First-principles data

isolated neutral He–Si atom pair, lowest-lying state found, measured from the free-atom dissociation limit; scalar-relativistic CCSD(T) (remark: not checked against measurements); two-body interaction energy at 0.6 Å separation: 66.65 eV; two-body interaction energy at 0.7 Å separation: 39.59 eV; two-body interaction energy at 0.8 Å separation: 23.73 eV; two-body interaction energy at 0.9 Å separation: 14.40 eV; two-body interaction energy at 1 Å separation: 8.899 eV; two-body interaction energy at 1.1 Å separation: 5.641 eV
Si(111), with one H on each top Si atom, etch step (*Si)SiF3 + HF(g) + H2O(g) → *SiH + H2O(g) + SiF4(g) (HF breaking the last Si-Si back bond, with H2O as the proton's relay), 1.15 nm² cell; transition-state theory on RPBE//r²SCAN+rVV10 (remark: r2SCAN+rVV10 missed its lab check on barriers; a lower path may exist); log10 k (k in s⁻¹, reaction from the adsorbed state, 25 °C): -19.7
LaF3 (bulk) (P-3c1), etch reaction LaF3(s) + 2 Hacac(g) → LaF(acac)2(g) + 2 HF(g); ωB97M-V//r²SCAN+rVV10 (remark: only r2SCAN+rVV10 has a lab check's verdict); overall energy of reaction per atom etched: 3.89 eV
surface reaction cyclo[CH2CH2CH2CHCH]* → cyclo[CH2CH2CHCHCH]* + H* on a C54-TiSi2(111) surface terminated by Si; rev-vdW-DF2 (remark: not checked against measurements); reaction energy for separately adsorbed reactants and products: 0.39 eV
the reaction CH3OH* → CH3* + OH* on Si-terminated PtSi(011) (axes b < a < c); RPBE//rev-vdW-DF2 (remark: not checked against measurements); reaction energy for separately adsorbed reactants and products: -2.53 eV
intermediate 1 in the scission of the In-P bond of InP (cluster model InCl2(H2O)-PH2) by HF in an aqueous medium, 3 further explicit waters, etchant at 1 mol/L, a path on which the metal first binds the new group; at this point: with the bond whole and a new group other than water on the metal; ωB97M-V/SMD//B3LYP-D4; Wiberg bond order between the central In and the leaving P: 0.94; intrinsic atomic orbital partial charge on the central indium atom: 1.11 e; IAO charge q(P) of the leaving atom: -0.22 e; In-F WBO (newly formed bond): 0.36
hydroxyl-terminated alpha-Al2O3(1-102) with 4.1 terminal and 4.1 bridging OH groups per square nanometer, surface Al atom (bonded to 5 O, and to Cl of the adsorbate; 1.7 Å below the adsorbate-free surface's top heavy atom; one of 2 alike) beside the adsorbed product of the step O-H* + HfCl4 → O-HfCl3* + HCl, coverage 0.82 × 10¹⁴ cm⁻²; r²SCAN ΔSCF on r²SCAN+rVV10 geometries (remark: its lab check passed, but had no case like this; its calibration, in a metal, may not carry over; the product may have lower forms); Al 2p3/2 core-level binding energy (CLBE, from the surface's pre-adsorption vacuum level, aligned to one measured peak): 79.12 eV
adsorbate-free TiN(100), reaction BH3 → BH2* + H* (dissociative adsorption), 1.16 nm² surface cell; transition-state theory on rev-vdW-DF2//r²SCAN+rVV10 (remark: r2SCAN+rVV10 missed its lab check on barriers); log10 of the surface reaction rate constant in s⁻¹, starting from the adsorbed state, at 100 °C: -5.0; log10 of the surface reaction rate constant in s⁻¹, starting from the adsorbed state, at 200 °C: -1.0; log10 of the surface reaction rate constant in s⁻¹, starting from the adsorbed state, at 300 °C: 1.7; log10 of the surface reaction rate constant in s⁻¹, starting from the adsorbed state, at 400 °C: 3.5
CaCu2Si2 (I4/mmm); r2SCAN meta-GGA (remark: not checked against measurements); Ca s-state weight in the summed PDOS at EF: 3 %; percentage Ca p character of the projected density of states at the Fermi level: 1 %; Ca-d fraction of the projected DOS at the Fermi energy: 8 %; Cu s-state weight in the summed PDOS at EF: 2 %; percentage Cu p character of the projected density of states at the Fermi level: 7 %; Cu-d fraction of the projected DOS at the Fermi energy: 18 %
Mo(EtCp)2 adsorbed on Mo(110); optB88-vdW//rev-vdW-DF2 (remark: the same calculation in rev-vdW-DF2 missed its lab check); E_f [reference phases: Mo(s), CH4(g), H2(g)]: 10.26 eV
dissociation of adsorbed SiClF2 into adsorbed SiF2 and an adsorbed Cl atom on Ni-terminated δ-Ni2Si(100) (axes b < a < c); rev-vdW-DF2 (remark: this method missed its lab check); activation barrier relative to the adsorbed reactant: 0.43 eV
OH-terminated amorphous SiO2 (4.1 OH nm⁻²), reaction O-H* + Ru(EtCp)2 → O-Ru(EtCp)* + EtCpH (Ru(EtCp)2 = bis(ethylcyclopentadienyl)ruthenium) at a full inhibitor layer of methanesulfonic acid (bound by MeSO3H + OH* → CH3SO3* + H2O; 3.4 per nm²), 1.45 nm² slab cell, gas phase at 10 Pa; transition-state theory on rev-vdW-DF2//r²SCAN+rVV10 (remark: not checked against measurements; a spectator ligand has slipped on or left its metal; one patch of a glass that a learned potential made; the slab has a lower form; with estimated vibrations); Arrhenius activation energy at 250 °C, relative to the adsorbed state: 3.49 eV; log10(k/s⁻¹) from the adsorbed state at 250 °C: -22.5; log10 of the reactive uptake coefficient at 250 °C: -36.6
isolated neutral He–F atom pair, lowest electronic state found, interaction energy divided by the bare nuclear Coulomb repulsion; scalar-relativistic r²SCAN (remark: not checked against measurements); screening function at r = 0.05 Å: 0.739; screening function at r = 0.07 Å: 0.667; screening function at r = 0.1 Å: 0.579; screening function at r = 0.125 Å: 0.518; screening function at r = 0.15 Å: 0.462; screening function at r = 0.2 Å: 0.365
Si-doped wurtzite Al0.75Sc0.25N with Si on 18.8% of cation sites and charge-compensating vacancies on 6.25% of cation sites, zero external stress, random alloy modelled by one Al24Sc12Si9N48 SQS; r2SCAN meta-GGA (remark: the same calculation in r2SCAN+rVV10 missed its lab check); high-frequency dielectric constant perpendicular to the c axis: 4.84; extraordinary component of the high-frequency dielectric tensor, E ∥ c: 5.05
intermediate of the gas-phase ligand exchange ScCp2Cl + BH3 → ScHCp2 + BH2Cl, singlet, both breaking and forming bonds present; PBE0-D3(BJ)//ωB97X-D3(BJ) (remark: not checked against measurements); relative enthalpy at 298 K (vs. separated reactants): -120.6 kJ mol⁻¹
interstitial O atom at the boundary between fcc Cu grains meeting on (1 -4 1)/(-11 -4 5), asymmetric Σ27, 35.4°, MLFF-screened site, rank 48 out of 91 counting from the most stable, areal solute concentration 1.23 atoms/nm²; RPBE (remark: not checked against measurements); segregation energy vs. lowest-energy bulk site in Cu (E_seg < 0: bound): -0.69 eV
the gas-phase ion-pair formation e⁻ + nPrCHO → CH3CH2CHCHO⁺ (rearranged) + H⁻ + e⁻, parent molecule: butanal; ωB97M-V//ωB97X-D3(BJ) (remark: not checked against measurements); 0 K thermochemical threshold energy: 9.82 eV
low-density a-InGaZnO4 (ρ = 5.53 g/cm³), O atom (bonded to 2 In and 2 Ga; 2.89 Å from the defect) at an O vacancy (charge +2; the missing O was bonded to 3 In and 1 Ga; nearest metals In at 1.7 Å, Ga at 2.5 Å, In at 2.5 Å, In at 2.6 Å and Zn at 3.0 Å); LAK on r²SCAN geometries (remark: such values missed their lab check; a learned potential made the glass; includes a lasting rearrangement of the glass); ¹⁷O quadrupolar coupling constant C_Q: 3.22 MHz
tetragonal strontium titanate, H in an interstitial position next to a Ti vacancy, charge -3, atom: Sr with 12 O at 2.55 to 3.01 Å, 3.2 Å from the defect; HSE06 ΔSCF on r²SCAN geometries (remark: such values missed their lab check, which had only other elements); Sr 3d XPS chemical shift relative to the defect-free host: 0.03 eV
electron-attachment-induced cleavage of vapor-phase CoCl2(PH3) into neutral CoCl(PH3) and the atomic chlorine anion; PBE0-D3(BJ)//ωB97X-D3(BJ) (remark: not checked against measurements); 0 K thermochemical threshold energy: -0.07 eV
isolated neutral Mn–Bi atom pair, lowest electronic state found, unrestricted calculation; scalar-relativistic MP2 (remark: less sure, as one determinant describes the pair poorly; unlike r2SCAN's); net number of unpaired spins at a separation of 1.3 Å: 0.00
gas-phase dissociative electron attachment e⁻ + GaMe(dmae) → Ga(dmae) + CH3⁻, dmae: 2-dimethylaminoethoxo; ωB97M-V//ωB97X-D3(BJ) (remark: not checked against measurements); 0 K thermochemical threshold energy: 0.99 eV
diffusion of the Si self-interstitial in bulk C11b MoSi2; r2SCAN meta-GGA (remark: not checked against measurements); migration energy: 0.42 eV
amorphous In-Zn-O with In:Zn = 1:3, Zn atom (bonded to 4 O; 3.90 Å from the defect) (the lower in coupling of 2 such) at an O vacancy holding one H (charge -1; as H on metal; the missing O was bonded to 1 In and 3 Zn; nearest metals Zn at 1.5 Å, Zn at 2.0 Å, Zn at 2.1 Å, In at 2.1 Å and In at 3.5 Å); LAK on r²SCAN geometries (remark: such values missed their lab check; a learned potential made the glass; it may ionize in a larger cell; metals trap two of the electrons, and in HSE06 such forms are almost never as stable as charge +1; the sign means little, as η is near 1); ⁶⁷Zn quadrupole coupling C_Q (eQV_zz/h): -19.3 MHz